First-principles data

a-InGaZnO4 (low density, 4.75 g/cc), O atom (bonded to 2 In and 2 Zn at 2.06 to 2.16 Å), defect-free, quenched sample 8; r2SCAN (remark: such values missed their lab check; a learned potential made the glass; the sign means little, as η is near 1); C_Q(¹⁷O): -3.00 MHz; asymmetry parameter η of the electric field gradient tensor: 0.91
amorphous InZnO_x (In/Zn = 1/5), O atom (bonded to 1 In and 3 Zn; 3.64 Å from the defect) at an O vacancy (charge +2; the missing O was bonded to 3 In; nearest metals In at 2.1 Å, In at 2.3 Å, In at 2.9 Å, Zn at 2.9 Å and Zn at 3.1 Å); HSE06 on r2SCAN geometries (remark: such values missed their lab check; a learned potential made the glass; includes a lasting rearrangement of the glass); C_Q(¹⁷O): -2.04 MHz